## reaction Rh(hfac)(CO)2* + O* → Rh(CO)2* + CF3C(O)2CHC(CF3)O* on Rh(100), hfac: hexafluoroacetylacetonate
optB88-vdW//rev-vdW-DF2 results
remark: this method puts whole depositions too far uphill
ΔE<sub>r</sub> (each adsorbed species calculated separately): 0.77 eV

## TiN(111) with a complete O monolayer at the would-be N positions and 1/3 ML of H bound to O, C atom (in C8H27HfN4; bonded to 3 H and N; one of 8 alike) of reacted Hf(NMe2)4 (turned into C8H27HfN4 (with H3 from the slab, on O)), coverage 0.62 per nm²
r2SCAN on r2SCAN+rVV10 geometries results
remark: an idealized termination; other products may be lower
Bader charge on C in the ground state: 0.27 e
spread of the C 1s initial-state shifts across like atoms (highest minus lowest): 0.47 eV